[PBE+D3(BJ)] Hf2ZrS5Te (Cm): lattice constant a = 13.61 Å, lattice constant b = 3.655 Å, lattice constant c = 8.727 Å, density = 5.852 g/cm³, mean distance to the nearest neighbour = 2.563 Å, β of the conventional cell = 105.8 °
[GGA-PBEsol] SnC3Si8 (Cm): density of states within about 0.4 eV of the Fermi level = 0.151 states/eV per atom
[GGA-PBEsol] In2ScAlO6 (R3): mean electron mass = 0.32 m_e
[GGA-PBEsol] Ta2WSi6 (C222), (001) surface, 13.1 Å film: surface energy = 2.48 J/m2
[DFT-LDA] LiZrSiP (P4/nmm): theoretical band gap = 0.00 eV
[PET-OMat-S (machine-learned potential)] KTiPBr(11-20) surface (R3m), slab thickness = 7.5 Å (remark: doubtful: the cells may differ in a second way, such as a distortion that only some of them made, so their differences needn't come from the stated change): surface energy = 0.04 J/m2
[GGA-PBE] Mg3Sn, film, in (0001) orientation,, thickness ≈ 10 Å: work function = 3.32 eV
[SevenNet-l3i5 (machine-learned potential)] O3I (P-1) (remark: doubtful: it includes the strain energy of another functional's geometry): energy of formation = -0.12 eV/atom
[GGA-PBEsol] ferruccite (NaBF4) (Cmcm), (001) surface, 6.9 Å film: ionization energy = 9.24 eV
[PBEsol+D3] cinnabar (mercury sulfide), Sb-on-S substitution, 1 in every 12 substituted: theoretical widest gap near the Fermi level = 0.643 eV, theoretical gap between filled and empty levels = 0.054 eV; vs measured: undoped HgS (cinnabar (alpha), P3121): band gap = 2.1 eV (direct)
[optB88-vdW] TaNbAl6(010) surface (C2/m), slab thickness = 5.8 Å: work function = 4.66 eV
[GGA-PBEsol] Ta2AsP (Imm2): density of states within about 0.2 eV of the Fermi level = 0.143 states/eV per atom